When a single silicon adatom on the silicon/tantalum-terminated (110) face of CuAl$_2$-structured Ta$_2$Si (unreconstructed, termination with the lowest surface energy) is calculated with r2SCAN + transition-state theory with r2SCAN vibrations (remark: this method missed its lab check on pure metals' adatoms; this ideal face wouldn't be stable in equilibrium), the log10 of the defect's own diffusion coefficient in cm²/s at 300 °C (across [001]) is -11.1.
When the etch step (*O)Si(OH)3 + H2O(g) → *OH + Si(OH)4(g) (H2O breaking the last Si-O back bond, with a neighbouring group of the surface as the proton's relay; once the site has reacted with 1 H2O) on hydroxylated α-quartz SiO$_2$(0001) (9.7 geminal silanols/nm²) (lateral cell size: 1.44 nm²) is calculated with r2SCAN+rVV10, the zero-point correction to the activation barrier (from the adsorbed state) is -0.04 eV, the zero-point correction to the transition-state energy (relative to the separated reactants) is 0.07 eV, the zero-point correction to the adsorption energy before reaction is 0.11 eV and the zero-point correction to the reaction energy (from the separated reactants to the separated products) is 0.01 eV.
We ran r2SCAN+rVV10 on InMe3 adsorbed on β-Si3N4(0001) with 6.0 NH2 and 6.0 NH per nm² (molecular adsorbate, areal density 0.67 nm⁻²) and found that its deformation energy of the surface is 0.25 eV, its deformation energy of the adsorbate is 0.19 eV, its interaction energy of the deformed adsorbate and surface is -1.52 eV and its nonlocal dispersion term of the adsorption energy is -0.33 eV.
We ran HSE06 ΔSCF on an O atom (bonded to 3 In at 2.11 to 2.18 Å; 3.8 Å into the amorphous In2O3 from the interface) in a stack of a-HfO$_2$/a-In$_2$O$_3$ stack (remark: atoms' shifts narrowly missed their lab check; one small model of the interface) and found that its core-level O 1s binding-energy shift (relative to the mean line inside the amorphous In2O3) is -0.26 eV.
When the cleavage of the Ge–O bond by HF in water for the GeCl(OH)$_2$-OGeH$_3$ cluster model of GeO$_2$ (3 additional explicit water molecules, 1 M etchant, associative mechanism) is calculated with ωB97M-V/SMD//B3LYP-D4 (remark: this method missed its lab check), the Gibbs energy of the reactant complex relative to the separated reactants (25 °C) is 21.0 kJ/mol, the Gibbs energy of the first transition state relative to the separated reactants (Ge-F forms and 2 H transfers, 25 °C) is 32.4 kJ/mol, the Gibbs energy of the first intermediate relative to the separated reactants (adduct, 25 °C) is 12.4 kJ/mol, the Gibbs energy of the second transition state relative to the separated reactants (H transfer, 25 °C) is 13.7 kJ/mol, the Gibbs energy of the second intermediate relative to the separated reactants (adduct, 25 °C) is 9.2 kJ/mol and the Gibbs energy of the third transition state relative to the separated reactants (Ge-O breaks, 25 °C) is 31.7 kJ/mol.
We ran PBEsol ΔSCF on HSE06+D3(BJ) geometries on a Hf atom (bonded to 6 O at 2.05 to 2.23 Å; 2.4 Å from the defect's centre; 5.5 Å into the amorphous HfO2 from the interface) at an O vacancy (charge +2; 6.1 Å into the amorphous HfO2 from the interface) in a stack of a-HfO$_2$/1L-MoS$_2$ heterostructure (remark: atoms' shifts narrowly missed their lab check; one small model of the interface; includes a wider rearrangement of the stack; the frozen core made Hf's shifts 21% too large in test molecules) and found that its core-level Hf 4f binding-energy shift (relative to the same atom without the defect) is 0.69 eV, its initial-state part of the Hf 4f shift (relative to the same atom without the defect) is 0.73 eV and its final-state (screening) part of the Hf 4f shift (relative to the same atom without the defect) is -0.04 eV.
When an O atom (bonded to 2 In and 1 Ga; 1.80 Å from the defect) at interstitial H (charge +1; as a hydroxyl; nearest metals Zn at 2.4 Å, In at 2.5 Å, In at 2.7 Å, Ga at 3.0 Å and In at 3.0 Å) in In-Ga-Zn oxide (amorphous, 3:1:2 metal atomic ratio) is calculated with r2SCAN (remark: not checked against measurements; a learned potential made the glass; without the cell's charged background, about 0.2 eV higher per unit of positive charge; with the core hole its sign may differ), the initial-state O 1s binding-energy shift (relative to its element's mean in the defect-free film) is 0.17 eV and the initial-state O 1s binding-energy shift (relative to the same atom without the defect) is 0.24 eV.
We ran rev-vdW-DF2 on the reaction Co(tmeda)Cl2* + SiCl3* → Co(tmeda)Cl* + SiCl4* on Si-terminated CoSi2(111) (tmeda: tetramethylethylenediamine) (remark: this method missed its lab check; close to its periodic image, so may depend on the cell's size; further bonds break past the saddle) and found that its activation barrier from the separately adsorbed reactants is 0.12 eV.
We ran r2SCAN on a Ga atom (neighbours O at 1.84, 1.85, 1.89 and 1.97 Å; nearest metal In at 3.06 Å; 1.76 Å from the defect) at an O vacancy (charge +1; the missing O was bonded to 2 Ga and 1 Zn; nearest metals Ga at 1.8 Å, Ga at 1.8 Å, Zn at 2.2 Å, Ga at 3.2 Å and In at 3.4 Å) in InGaZnO$_4$ (amorphous, low density, 5.24 g/cm³) (remark: not checked against measurements; a learned potential made the glass; this method's Ga and In couplings were 30 to 70% too small in two measured radicals; the isotropic part lacks core polarization; this form is never the stable one in HSE06) and found that its isotropic ⁶⁹Ga hyperfine coupling is 327 MHz, its principal ⁶⁹Ga hyperfine value (smallest in size) is 305 MHz, its principal ⁶⁹Ga hyperfine value (middle in size) is 308 MHz and its principal ⁶⁹Ga hyperfine value (largest in size) is 367 MHz.
When the gas-phase dissociation SiEt(NMe2)⁻ → SiEt + NMe2⁻ is calculated with ωB97M-V//ωB97X-D3(BJ) (remark: not checked against measurements; more diffuse functions might bind the anion more; the ion is at best metastable), the dissociation energy at 0 K is 3.40 eV.
We ran harmonic transition-state theory on rev-vdW-DF2 on the reaction C2H5* → CH3* + CH2* on Si-terminated tetragonal WSi2(112) (remark: this method missed its lab check on barriers; the surface itself rearranges) and found that its log10 of the backward rate constant in s⁻¹ (300 °C, per site at unit coverages) is -9.4.
When a single ruthenium adatom at an A-type step, with its square microfacet, on Rh(111) is calculated with PBEsol (remark: the same calculation in r2SCAN+rVV10 missed its lab check on metal adatoms; functionals disagree on its spin), the adsorption energy at the step's foot, from the free atom (negative if bound) is -6.763 eV.